DFT results

According to PBE+D4, a Te$_{Br}$ center in ordered AlSeCl$_{0.5}$Br$_{0.5}$ (space group Pmm2) (-1.2% biaxial strain in the (001) plane (indexed on the ordered cell), 1 in 4) (remark: doubtful: it includes the strain energy of another functional's geometry) has a substitution energy of 2.48 eV. According to PBE+D3(BJ), a Zn$_{Ga}$ center in GaS (gallium(II) sulfide) (space group R-3m) (1 in every 14 substituted) has a substitution energy of 0.81 eV.